With r²SCAN, we obtain for WPtNi2 (I-4m2) a density of states within about 0.4 eV of the Fermi level of 0.631 states/eV per atom. With r2SCAN+rVV10, we obtain for Zn incorporated on the Ga sublattice (Zn_Ga) (next to 5 Ga) in Ga6CoBa (P4/mmm) (x_Zn = 16.7%) a density of states within about 0.4 eV of the Fermi level of 0.542 states/eV per atom. Calculations on Li incorporated on the Co sublattice (Li_Co) in delafossite CoPdO2 (substituted fraction x = 1/7) with r2SCAN+rVV10 yield a density of states within about 0.4 eV of the Fermi level of 0.423 states/eV per atom, a spin polarisation near the Fermi level of -20.17 % and a largest spin moment on one atom of 0.089 μB. Calculations on neutral antisite In on the Hf sublattice (In_Hf) in InRu2Hf (P4/mmm) (supercell of 32 atoms) with AM05 yield a density of states within about 0.4 eV of the Fermi level of 0.742 states/eV per atom. With PBEsol, we obtain for Ag incorporated on the Pd sublattice (Ag_Pd) (site 3 of 5) in BiAu3Pd12 (P4/mmm) (substituted fraction x = 1/24) a density of states within about 0.4 eV of the Fermi level of 1.035 states/eV per atom. With r²SCAN, we obtain for a neutral Sc-on-Pt antisite in ScPt2Zn (I4/mmm) (32-atom cell) a density of states within about 0.4 eV of the Fermi level of 0.348 states/eV per atom. Calculations on CsRb3Hg4 (P1) with HSE12s+SOC yield a density of states within about 0.4 eV of the Fermi level of 0.549 states/eV per atom. With PBEsol, we obtain for Bi incorporated on the Ge sublattice (Bi_Ge) in Y4SiGeS2 (I-4m2) (substituted fraction x = 1/4) a density of states within about 0.4 eV of the Fermi level of 0.221 states/eV per atom. Calculations on a neutral Al vacancy in Y2ZnAl (Fm-3m) (32-atom cell) with HSE06 yield a density of states within about 0.4 eV of the Fermi level of 0.598 states/eV per atom. Calculations on Ni4RhCoSi6 (I4/mmm) with r²SCAN yield a density of states within about 0.4 eV of the Fermi level of 0.469 states/eV per atom. With r²SCAN, we obtain for SnGa6Pd8Ge (R3) a density of states within about 0.4 eV of the Fermi level of 0.204 states/eV per atom and an energy of mixing from Pd4Ga3Ge and Pd4Ga3Sn in the R3 structure of 1.070 meV/atom. Calculations on a neutral Se vacancy (3-fold site) in Zr5P2Se4 (C2/m) (33-atom cell) with HSE12s yield a density of states within about 0.4 eV of the Fermi level of 0.339 states/eV per atom.